DFT results

HISS gives a 2D form of InSbTe3 (space group Pnma, No. 62) (4-layer) a theoretical E_g (direct) of 1.418 eV and a directionally averaged hole effective mass (harmonic mean) of 0.393 m_0.